Simulation summary

formula	symmetry	case	functional	result
Cu2Sb-type MnAlGe	P4/nmm	Cr substituting for Mn, 1 in 8	MS-PBEl	electronic density of states near the Fermi level (within about 0.4 eV) 0.262 states/eV per atom; spin polarization near the Fermi level 12.77 %; cell spin magnetic moment 16.34 μB; highest spin magnetic moment among all atomic sites 2.211 μB
orthorhombic TaMo2Si6	C222, No. 21	neutral vacant Ta site (Vac_Ta), supercell of 36 atoms	r²SCAN+SOC	electronic density of states near the Fermi level (within about 0.4 eV) 0.299 states/eV per atom